Crystal	System	Functional	Largest F-S-F angle [degrees]
gaseous SF3Br	name: bromotrifluorosulfur	ωB97X-D3(BJ)	172